DFT results

Task: estimate the PBEsol result for randomly placed P atoms on Al sites in NiAl (space group Pm-3m) (11.8 per 100 lattice sites, or 24% of the Al sites) (remark: many defects may have changed form on relaxing; not fully relaxed).
Answer: shortest P–P distance 2.88 Å, d$_{min}$(P–Al) 2.43 Å, d$_{min}$(P–Ni) 2.14 Å, shortest Al–Al distance 2.65 Å, d$_{min}$(Al–Ni) 2.35 Å and shortest Ni–Ni distance 2.47 Å